Computed values

Within r2SCAN, BiInSn6Te8 (R3m) is found to have a formation enthalpy of -0.3 eV per atom. ScTi2VO6 (scandium titanium vanadium oxide) (R-3) was studied in r2SCAN, where its formation enthalpy equals -3.2 eV per atom. Within r2SCAN+rVV10, Be1 N2 O4 W1 (P6_3mc) is found to have a formation enthalpy of -1.9 eV per atom. Sr15HgW8O40 (strontium mercury tungsten oxide) (P1) was studied in r2SCAN, where its formation enthalpy equals -2.9 eV per atom. Within r2SCAN, ZrIrAs (Pnma) is found to have a formation enthalpy of -1.0 eV per atom. Within r2SCAN+U+rVV10, Sr3CuO2(O2)2 (P21/c) is found to have a formation enthalpy of -2.1 eV per atom. Within r2SCAN, Al4 Ga1 O16 Sc5 Zn1 (P2_1/m) is found to have a formation enthalpy of -3.3 eV per atom. Sb2 Sr4 Te1 (I-42d) was studied in r2SCAN+rVV10, where its formation enthalpy equals -1.5 eV per atom. Within HSE06, RbKSn2O3 (rubidium potassium tin oxide) (R-3m) is found to have a formation enthalpy of -1.4 eV per atom. Within LDA, IrPd11Au4Sn10Sb6 (P-3m1) is found to have a formation enthalpy of -0.4 eV per atom. Si5O4Se6 (P42/m) was studied in r2SCAN, where its formation enthalpy equals -1.5 eV per atom. SbAsI6 (R3) was studied in r2SCAN+rVV10, where its formation enthalpy equals -0.3 eV per atom. Within r2SCAN, MnV2S3 (P63/mcm) is found to have a formation enthalpy of -1.2 eV per atom. Within r2SCAN+rVV10, NaTl5Ag4S10 (sodium thallium silver sulfide) (I-4) is found to have a formation enthalpy of -0.3 eV per atom. Within r2SCAN+rVV10, Zn3BeO4 (Pmn21) is found to have a formation enthalpy of -2.0 eV per atom. Within r2SCAN, C6 Cs1 Ge3 Se6 Ta12 (P-62m) is found to have a formation enthalpy of -0.8 eV per atom.